compound & symmetry & functional & mean bond length at the Sr site for 10-fold coordination [Å] \\
\hline
Li2BaSrB6S12 & P1 & DFT (PBE) & 3.271 \\